Crystal, Case, Theory, Remark, Δγ_GB (specific resistance change from the clean GB) [fΩ m²], Area-specific resistance [fΩ m²], Mean electron reflection probability [%], Ballistic Landauer conductance per unit area [×10¹⁵ S/m²]
S at the Σ7 (0001) twist grain boundary in hcp Ru, "substituting for Ru, 0.75 solute atoms per nm²", LAK + Landauer transport, the same calculation in r2SCAN missed its lab check on pure metals' clean boundaries; may not be converged, 0.004, 0.637, 51.9, 0.8145
MnP-type NiSi (111) twin boundary with Ti in place of Ni, 2.63 solute atoms per nm², LAK + Landauer transport, the same calculation in r2SCAN missed its lab check on pure metals' clean boundaries; may not be converged, 0.76, 2.39, 59.2, 0.2477
Ni at the Σ13 (431)[-111] symmetric tilt grain boundary in fcc Cu, "substituting for Cu, 3.07 solute atoms per nm²", LAK + Landauer transport, the same calculation in r2SCAN missed its lab check on pure metals' clean boundaries; the solute hardly binds there; the solute's site lies off the boundary plane; may not be converged, 0.041, 0.188, 17.8, 0.9493
Ta in fcc Rh (at the Σ3 (111)[1-10] coherent twin STGB), "substituting for Rh, 3.2 solute atoms per nm²", LAK + Landauer transport, the same calculation in r2SCAN missed its lab check on pure metals' clean boundaries; may not be converged, 0.166, 0.233, 34.3, 1.469
Co occupying Si sites at the (101) twin plane in C54 TiSi2, "1.24 solute atoms per nm², with a the shortest axis and c the longest", r2SCAN + Landauer transport, this method missed its lab check on pure metals' clean boundaries; what a magnetic solute adds depends strongly on the functional; the functionals differ on the solute's moment; may not be converged, 0.219, 1.20, 43.6, 0.3629
Mg-for-Al substitution at the (211) twin boundary in θ-CuAl2, 2.71 solute atoms per nm², LAK + Landauer transport, the same calculation in r2SCAN missed its lab check on pure metals' clean boundaries; may include another fault beside the boundary; may not be converged, 0.124, 1.07, 50.0, 0.4664
Ni-decorated Σ5 (310)[001] symmetric tilt GB in face-centred cubic Al, "interstitial, 3.96 solute atoms per nm²", r2SCAN + Landauer transport, this method missed its lab check on pure metals' clean boundaries; may not be converged, 0.096, 0.442, 38.8, 0.8789
substitutional Ti on the Co sublattice at the Σ5 (310)[001] symmetric tilt boundary in fluorite CoSi2, 1.12 solute atoms per nm², LAK + Landauer transport, "the same calculation in r2SCAN missed its lab check on pure metals' clean boundaries; a lower structure may exist; a lower, rearranged form isn't counted; may not be converged", 0.18, 2.65, 67.6, 0.2552
Ru at the bcc Mo Σ5(001) twist boundary, "substituting for Mo, 1.01 solute atoms per nm²", PBEsol + Landauer transport, the same calculation in r2SCAN missed its lab check on pure metals' clean boundaries; may not be converged, 0.030, 1.10, 58.3, 0.5306